Simulation summary

## Rh5Zn (P4/mmm)
r²SCAN results
wavelength (dip in reflectance): 430 nm
reflectance (dip in reflectance): 72 %